With GW (G0W0@r2SCAN), we obtain for AlSb in F-43m (start: r²SCAN) a calculated band gap of 1.99 eV. Experimentally, AlSb (F-43m) has a band gap of 1.6 eV (300 K). With r²SCAN, we obtain for the Ta-W-Ir compound Ta₆W₅Ir in Immm a D_calc of 18.26 g/cm^3, an energy above the lowest-energy combination of other phases of 18 meV per atom, a cohesive energy per atom of 8.13 eV/atom and a DOS at the Fermi level of 0.43 per eV per atom. Calculations on the (110) face of Rh-Cu-Ga compound RhCuGa₂ in Fm-3m with RPBE yield a RPBE ΔE_ads(*N) of 1.10 eV. With r2SCAN+rVV10, we obtain for the (20-1) surface of Ag3BiSe4 in C2/m a surface formation energy of 0.59 J m⁻². Calculations on K₂HgSnTe₄ (potassium mercury tin telluride) in I-42m with r2SCAN+rVV10 yield a net spin moment of 0.00 μ_B/atom. With the study of a defect (r2SCAN, against HSE06's band edges), we obtain for a F-for-O substitution (F_O) in ordered Sn₀.₇₅Ge₀.₂₅O₂ in Immm a defect formation energy at mid-gap under the most favorable growth conditions of -1.03 eV. Calculations on YTa₃N₆ (yttrium tantalum nitride) in P2₁/m (start: r²SCAN) with G0W0@r2SCAN yield a lowest direct r2SCAN+G0W0 bandgap of 0.88 eV and a r2SCAN-based G0W0 direct–fundamental gap difference of 0.00 eV. With r2SCAN+rVV10, we obtain for Hg₃Te₂S in Cc a B_0 of 48 GPa. Calculations on the (110) surface of InAlN2 in I-42d with r²SCAN (remark: on (110), next to In and N) yield a H₂ dissociated-state energy with the fragments next to each other (r2SCAN meta-GGA) of -1.66 eV. With GGA-PBEsol, we obtain for the Ta-Ru-Rh compound Ta₅Ru₆Rh in Immm a cell volume per atom of 15.2 Å³ per atom. Calculations on La₃PtSi₃ (lanthanum platinum silicide) in Imm2 with r²SCAN yield an enthalpy of formation of -0.97 eV/atom. With r2SCAN+U, we obtain for a neutral vacancy on the O sublattice (V_O) in Zn₂NiTeO₆ in C2/c (O-rich limit) a formation energy of 2.67 eV. With r2SCAN+rVV10, we obtain for the Ba-In-Bi compound BaInBi in Pnma a D_calc of 7.10 g/cm^3, an energy above the lowest-energy combination of other phases of 96 meV per atom, a cohesive energy per atom of 3.19 eV/atom and a DOS at the Fermi level of 0.22 per eV per atom. Calculations on TiSn₄O₁₀ (titanium tin oxide) in P-1 with HSE yield an enthalpy of formation of -1.97 eV/atom. Calculations on GaMoF₆ (gallium molybdenum fluoride) in R-3 with r2SCAN+U yield a Wulff shape elongation of 1.09, a Wulff shape flatness of 1, a Wulff area ratio A_{hkl}/A_total for the dominant form of 55 %, a Wulff-averaged surface energy of 0.89 J m⁻², a nanoparticle formation energy (size 5 nm) of -2.769 eV/atom and a sphericity of the Wulff shape of 0.91. With PBE0, we obtain for Ba₇Pb(O₂)₈ in I4mm a net spin moment of 0.00 μ_B/atom. Calculations on the (001) face of orthorhombic Ag₃Sn with r²SCAN (remark: on (001), nearest to Ag and Sn) yield a dissociation barrier of adsorbed CO₂ (r2SCAN) of 2.17 eV, a r²SCAN barrier height E_b for dissociative chemisorption of gaseous CO₂ of 2.046 eV, a CO₂ dissociated-state energy with the fragments next to each other (r2SCAN meta-GGA) of 1.93 eV and a r2SCAN saddle-point energy for CO₂ dissociation of 2.05 eV. With r²SCAN, we obtain for AgSc7B24O48 in P1 a cell volume per atom of 11.4 Å³ per atom. With HSE, we obtain for CaSn₄Te₅ (calcium tin telluride) in R-3m a calculated band gap of 0.62 eV. With r2SCANh, we obtain for CaZnO₂ (calcium zinc oxide) in Pnma a calculated band gap of 3.56 eV. Calculations on the V-W-Al compound V₄W₃Al in Im-3m with r²SCAN yield a cell volume per atom of 14.3 Å³ per atom. Calculations on Sr3Sc2O6 in I4/mmm with G0W0 with spin-orbit coupling yield a calculated band gap of 4.67 eV. Calculations on the (010) face of Li₄GaGe (lithium gallium germanide) in Amm2 with RPBE yield an E_ads of CO (RPBE) of -0.64 eV. Calculations on the (110) face of manganese distannide (MnSn₂) in I4/mcm with RPBE (remark: on the first side of (110), next to Mn and Sn) yield a RPBE activation energy for N₂ dissociation from the gas phase of 2.50 eV, a final-state energy E_FS for N₂ dissociation (adjacent fragments, RPBE) of -0.06 eV and a RPBE energy of the N₂ dissociation transition state relative to the gas-phase molecule and clean surface of 2.501 eV. Calculations on SnVO2 in R-3m with r²SCAN yield a cell volume per atom of 13.5 Å³ per atom. Calculations on MgAl₂SiN₄ in Pc with r²SCAN yield a cell volume per atom of 10.5 Å³ per atom. Calculations on the (111) face of YRu₂B₂ (yttrium ruthenium boride) in Fddd with r²SCAN (remark: on (111), O next to Y, H to Ru) yield a H₂O dissociated-state energy with the fragments next to each other (r2SCAN meta-GGA) of -1.90 eV. With r²SCAN, we obtain for MgIn₂Se₂S₂ in R-3m an optical dielectric constant calculated with r2SCAN of 5.56. Calculations on osmium (Os) in P6₃/mmc with r2SCAN+rVV10 yield a D_calc of 22.70 g/cm^3, a cohesive energy per atom of 8.60 eV/atom and a DOS at the Fermi level of 0.574 per eV per atom. When Os (P63/mmc) is measured, the density is 22.5 g/cm³ (at STP) and the cohesive energy is 787 kJ/mol, or 8.16 eV per atom (enthalpy of atomization at 298 K). With r²SCAN, we obtain for the La-Sn compound La₅Sn₄ in Pnma a modulus of rigidity of 23 GPa and a Young's modulus of elasticity of 60 GPa. Calculations on the Hf-Co-Al compound Hf₂CoAl₈ in P4/mmm with r²SCAN yield an enthalpy of formation of -0.43 eV/atom. With r²SCAN, we obtain for Sr2La2O5 in R-3m a modulus of rigidity of 45 GPa and a Young's modulus of elasticity of 118 GPa.